Computed values

RPBE-D3//r²SCAN+rVV10 gives BuSH adsorbed on Si0.5Ge0.5(100)-(2×1), with one H on each dimer atom (coverage 0.82 per nm², intact) (remark: not checked against measurements; one random arrangement of the alloy) a binding energy to the surface (negative if bound) of -0.40 eV.
RPBE//rev-vdW-DF2 gives adsorbed C2H6 on the Ru/Si-terminated (110) surface of CsCl-type RuSi (remark: the same calculation in rev-vdW-DF2 missed its lab check) a ΔE_ads (negative for stable adsorption) of 0.18 eV and a formation energy with CH4(g) and H2(g) as reference states of 1.01 eV.
rev-vdW-DF2//r²SCAN+rVV10 gives Hf(NMe2)4 adsorbed on bare rutile TiO2(110) (coverage 0.87 per nm², intact) (remark: not checked against measurements; partly dissociated, with a bond stretched by over 18%; the gap nearly closes, so it's sensitive to the cell and method; depends on the slab's thickness; at best metastable, as a reacted form is lower in r2SCAN+rVV10) a binding energy to the surface (negative if bound) of -2.10 eV.
HSE06-D3//r²SCAN+rVV10 predicts that Ta(NMe2)5 adsorbed on 4H-SiC(0001), with one H on each top Si atom (coverage 1.02 per nm², intact) (remark: not checked against measurements) has a binding energy to the surface (negative if bound) of -0.87 eV.
RPA@PBEsol//r²SCAN+rVV10 gives HCl/GaN(0001) with OH and H2O on the top-layer Ga atoms in a 3:1 ratio (coverage 0.95 per nm², intact) (remark: not checked against measurements; the slab has an unscreened polarization field; the surface is metastable, as it has a lower form; at best metastable, as a reacted form is lower in r2SCAN+rVV10) a binding energy to the surface (negative if bound) of -0.21 eV.
ωB97M-V//r²SCAN+rVV10 predicts that AlMe2Cl adsorbed on amorphous Al2O3 with 7.2 F per nm² (coverage 0.90 per nm², intact) (remark: not checked against measurements; one small patch, and a learned potential made the glass; counts from the monomer, though the vapour can be largely dimers; the surface is metastable, as it has a lower form; a bond of the surface opens) has a binding energy to the surface (negative if bound) of -1.96 eV.
RPBE//rev-vdW-DF2 predicts that atomic Cl adsorbed on Si-terminated NiSi2(111) precovered with 3.3 (EtCp) per nm² (1.54 nm² cell) (remark: the same calculation in rev-vdW-DF2 missed its lab check on clean surfaces; the layer rearranges into a lower form than its reference; the search may have missed a lower arrangement of the layer) has a ΔE_ads (negative for stable adsorption) of -2.54 eV.
optB88-vdW//rev-vdW-DF2 gives AlH3(N(CH3)3) adsorbed on Al/Ni-terminated NiAl(110) precovered with 1.2 acac per nm² (1.64 nm² cell, acac: acetylacetonate) (remark: the same calculation in rev-vdW-DF2 missed its lab check on clean surfaces) a ΔE_ads (negative for stable adsorption) of -1.85 eV.
rev-vdW-DF2//r²SCAN+rVV10 predicts that WCl5/β-Si3N4(0001) with 6.0 OH and 6.0 NH per nm² (coverage 0.67 per nm², intact) (remark: not checked against measurements; the surface is metastable, as it has a lower form; a bond of the surface opens) has a binding energy to the surface (negative if bound) of -1.41 eV.
ωB97M-V//r²SCAN+rVV10 predicts that AlMe3 adsorbed on α-cristobalite SiO2(101) with 4.9 Si-CH3 per nm² (coverage 0.61 per nm², intact) (remark: not checked against measurements; counts from the monomer, though the vapour can be largely dimers) has a binding energy to the surface (negative if bound) of -0.45 eV.
RPBE//rev-vdW-DF2 predicts that SiHF3* on Mo(111) (remark: the same calculation in rev-vdW-DF2 missed its lab check; some starts fell apart, so it may be short-lived) has a ΔE_ads (negative for stable adsorption) of 0.13 eV and a formation energy relative to HF(g), SiH4(g) and H2(g) of -3.39 eV.
rev-vdW-DF2 gives RuCp2 adsorbed on Ru(10-15) (remark: this method missed its lab check; some starts fell apart, so it may be short-lived) a ΔE_ads (negative for stable adsorption) of -3.43 eV and a reaction energy of formation from solid ruthenium, gaseous CH4 and gaseous H2 of 8.54 eV.
optB88-vdW//rev-vdW-DF2 gives C2H2 on Rh(111) with 4.0 preadsorbed C atoms per nm² (1.01 nm² cell) (remark: the same calculation in rev-vdW-DF2 missed its lab check on clean surfaces) a ΔE_ads (negative for stable adsorption) of -2.40 eV and a weakening of adsorption relative to the clean surface (positive if weaker) of 0.32 eV.
optB88-vdW//rev-vdW-DF2 predicts that SiH(CH3)3* on Ir(111) (remark: the same calculation in rev-vdW-DF2 missed its lab check) has a ΔE_ads (negative for stable adsorption) of -0.55 eV and a formation energy relative to CH4(g), SiH4(g) and H2(g) of 0.13 eV.
r²SCAN+rVV10//rev-vdW-DF2 predicts that Al(iPr-amd)(CH3)2 on the Al/Co-terminated CoAl(110) surface (iPr-amd: N,N'-diisopropylacetamidinate) (remark: the same calculation in rev-vdW-DF2 missed its lab check; the slab's lower magnetic state isn't used) has a ΔE_ads (negative for stable adsorption) of -1.60 eV and a formation energy ΔEf with respect to solid aluminum and gaseous CH4, NH3 and H2 of 6.05 eV.
rev-vdW-DF2//r²SCAN+rVV10 predicts that PH3 on pristine freestanding graphene (coverage 0.77 per nm², intact) (remark: not checked against measurements) has a binding energy to the surface (negative if bound) of -0.19 eV.
r²SCAN+rVV10 predicts that atomic F adsorbed on bare C54-TiSi2(001) (coverage 0.64 per nm²) (remark: not checked against measurements; the thin slab distorts; the surface is metastable, as it has a lower form) has a binding energy to the surface (negative if bound) of -5.69 eV and an E(adsorbate/surface) − E(surface) − ½E(F2) of -4.83 eV.
RPBE-D3//r²SCAN+rVV10 gives B2H6 adsorbed on Si(110), with one H on each top Si atom (coverage 0.80 per nm², intact) (remark: not checked against measurements) a binding energy to the surface (negative if bound) of -0.19 eV.
r²SCAN+rVV10 predicts that SiF2 adsorbed on bare TiN(100) (coverage 0.86 per nm², intact) (remark: this method missed its lab check) has a binding energy to the surface (negative if bound) of -2.19 eV.
r²SCAN+rVV10//rev-vdW-DF2 predicts that SiH3Cl on (010)-oriented NiSi with a mixed Ni/Si terminating layer (crystal axes chosen so that b < a < c) (remark: the same calculation in rev-vdW-DF2 missed its lab check; some starts fell apart, so it may be short-lived) has a ΔE_ads (negative for stable adsorption) of -1.14 eV and a formation energy relative to SiH4(g), HCl(g) and H2(g) of -1.93 eV.
optB88-vdW//rev-vdW-DF2 gives CH2CCHCCH adsorbed on Al/Ir-terminated IrAl(110) (remark: the same calculation in rev-vdW-DF2 missed its lab check) a ΔE_ads (negative for stable adsorption) of -3.39 eV and a formation energy with CH4(g) and H2(g) as reference states of 5.85 eV.
r²SCAN+rVV10//rev-vdW-DF2 gives CH3C(CH2)CH3(ads) on Mo3Si(110) with Si termination (remark: the same calculation in rev-vdW-DF2 missed its lab check) a ΔE_ads (negative for stable adsorption) of -0.65 eV and a formation energy with CH4(g) and H2(g) as reference states of 3.05 eV.
ωB97M-V//r²SCAN+rVV10 gives iPrOH adsorbed on hydroxylated monoclinic ZrO2(-111), with 4.5 bridging OH per nm² (coverage 0.75 per nm², intact) (remark: not checked against measurements; a bond of the surface opens) a binding energy to the surface (negative if bound) of -1.37 eV.
HSE06-D3//r²SCAN+rVV10 gives In(acac)3 adsorbed on amorphous InGaZnO4 with 6.9 OH per nm² (coverage 0.43 per nm², intact) (remark: not checked against measurements; partly dissociated, with a bond stretched by over 18%; one small patch, and a learned potential made the glass; the surface is metastable, as it has a lower form; a bond of the surface opens) a binding energy to the surface (negative if bound) of -1.98 eV.
ωB97M-V//r²SCAN+rVV10 predicts that ClF3/AlN(0001) with NH2 and NH3 on the top-layer Al atoms in a 3:1 ratio (coverage 1.00 per nm², intact) (remark: not checked against measurements; the slab has an unscreened polarization field; at best metastable, as a reacted form is lower in r2SCAN+rVV10) has a binding energy to the surface (negative if bound) of -0.43 eV.
HSE06-D3//r²SCAN+rVV10 predicts that EtOH adsorbed on bare monoclinic HfO2(-111) (coverage 0.76 per nm², intact) has a binding energy to the surface (negative if bound) of -1.58 eV.
rev-vdW-DF2//r²SCAN+rVV10 predicts that GaMe3 adsorbed on a free monolayer of MoS2, with one top S in 16 missing (coverage 0.72 per nm², intact) (remark: not checked against measurements) has a binding energy to the surface (negative if bound) of -0.54 eV.
RPBE-D3//r²SCAN+rVV10 predicts that the Si2H6/β-Ga2O3(010) adsorption system, bare surface (coverage 0.73 per nm², intact) (remark: not checked against measurements; the surface is metastable, as it has a lower form; at best metastable, as a reacted form is lower in r2SCAN+rVV10) has a binding energy to the surface (negative if bound) of -0.76 eV.
r²SCAN+rVV10//rev-vdW-DF2 gives HCHO adsorbed on Mo/N-terminated β-Mo2N(001) (remark: the same calculation in rev-vdW-DF2 missed its lab check) a ΔE_ads (negative for stable adsorption) of -2.54 eV and a formation energy relative to CH4(g), H2O(g) and H2(g) of 0.07 eV.
RPBE-D3//r²SCAN+rVV10 predicts that SiMe3(NEt2) adsorbed on bare monoclinic WO3(001) (coverage 0.92 per nm², intact) (remark: not checked against measurements; the gap nearly closes, so it's sensitive to the cell and method; at best metastable, as a reacted form is lower in r2SCAN+rVV10) has a binding energy to the surface (negative if bound) of -1.12 eV.
rev-vdW-DF2//r²SCAN+rVV10 predicts that NH3 on an initially clean (110) surface of InP (coverage 0.68 per nm², intact) (remark: the same calculation in r2SCAN+rVV10 missed its lab check) has a binding energy to the surface (negative if bound) of -1.11 eV.
rev-vdW-DF2//r²SCAN+rVV10 predicts that HfCl4 adsorbed on the amorphous Ta2O5 surface carrying 4.7 OH per square nanometre (coverage 0.79 per nm², intact) (remark: not checked against measurements; distant slab atoms move, so it may depend on the cell's size; one small patch, and a learned potential made the glass; the surface is metastable, as it has a lower form) has a binding energy to the surface (negative if bound) of -1.84 eV.